Calculated properties

At the DFT-HSE06 level, B on Si's site next to interstitial O in 4H-SiC (space group P63mc) (in its lowest form at each charge) (remark: not checked against measurements) shows a (-/0) acceptor level above the valence band of 0.99 eV, a linear pressure coefficient of ε(0/-1) − E<sub>VBM</sub> of -15 meV/GPa and a d(E<sub>C</sub> − E<sub>T</sub>)/dp, 0/-1 level of 18 meV/GPa.

According to DFT-HSE06, N on the O site neighboring N on the O site in β-gallium oxide (most favourable atomic arrangement for each defect charge) (remark: the pair may not be bound; its two charges lie on unlike sites or axes; not checked against measurements) has a (2-/0) transition level above the valence band of 3.66 eV, a linear pressure coefficient of ε(0/-2) − E<sub>VBM</sub> of 17 meV/GPa and a d(E<sub>C</sub> − E<sub>T</sub>)/dp, 0/-2 level of 29 meV/GPa.

According to G0W0@r²SCAN + r²SCAN relaxation energies, a C interstitial in cubic yttrium oxide (remark: a lower state may be missing; the host's gap may be too narrow; not converged with the cell's size; not checked against measurements) has a (+/2+) double donor level above the valence band of 3.36 eV and a (2-/-) double acceptor level above the valence band of 4.99 eV.

At the DD-RSH-CAM level, interstitial P in HfSiO4 (space group I41/amd) (remark: a lower state may be missing; this method missed its lab check) shows a (+/3+) transition level above the valence band of 4.93 eV, a (+/3+) transition level below the conduction band of 3.94 eV, a (-/+) transition level above the valence band of 5.56 eV, a (-/+) transition level below the conduction band of 3.30 eV, a (3-/-) transition level above the valence band of 6.42 eV and a (3-/-) transition level below the conduction band of 2.44 eV.

According to r²SCAN with HSE06 band edges, a Cl interstitial in monoclinic zirconia (remark: a lower state may be missing; an unsure finite-size correction; the host's gap may be too narrow) has a (+/3+) transition level above the valence band of 1.36 eV and a (+/3+) transition level below the conduction band of 3.85 eV.

At the dielectric-dependent range-separated hybrid r²SCAN level, Br_S in free-standing monolayer 1T-HfS<sub>2</sub> (remark: a shallow level, mostly set by the cell's size; depends on the cell's size; such values missed their lab check) shows a (0/+) donor level above the valence band of 2.37 eV, a (0/+) donor level below the conduction band of 0.68 eV and a vacuum-aligned ε(+1/0) of -5.12 eV.

According to DFT-HSE06, Zn on Mg's site in MgO (space group Fm-3m) (in its lowest form at each charge) (remark: not checked against measurements) has a (0/+) donor level above the valence band of 0.08 eV, a linear pressure coefficient of ε(+1/0) − E<sub>VBM</sub> of -1 meV/GPa and a d(E<sub>C</sub> − E<sub>T</sub>)/dp, +1/0 level of 66 meV/GPa.

At the dielectric-dependent range-separated hybrid r²SCAN level, Si_S in free-standing monolayer 1T-SnS<sub>2</sub> (remark: the same atoms are lower as another defect; such values missed their lab check) shows a (+/2+) double donor level above the valence band of 1.62 eV, a (+/2+) double donor level below the conduction band of 1.97 eV, a vacuum-aligned ε(+2/+1) of -6.41 eV, a (0/+) donor level above the valence band of 1.84 eV, a (0/+) donor level below the conduction band of 1.75 eV and a vacuum-aligned ε(+1/0) of -6.19 eV.